Simulation summary

Sc2IrAl3 [P63/mmc]
functional: r2SCAN meta-GGA
net magnetic moment: 0.00 μB per atom

BaAu$_2$F$_4$ [P4/mmm, tetragonal]
functional: HSE06 hybrid DFT
theoretical least direct gap: 2.54 eV

K$_2$Hg$_3$Se$_4$ [C222, orthorhombic]
functional: HSE06 hybrid DFT
theoretical least direct gap: 0.97 eV
density: 6.06 g/cm³
energy above competing phases: 97 meV/atom
experimental value: K2Hg3Se4 (orthorhombic, Pbcn): density = 6.42 g/cm³ (153 K, X-ray density)

NaCuFe$_2$Se$_3$S [Cm, monoclinic]
functional: r2SCAN meta-GGA
largest atomic moment: 3.35 μB
magnetisation: 0.00 T
lead of parallel spins over the best other order: -405 meV per magnetic atom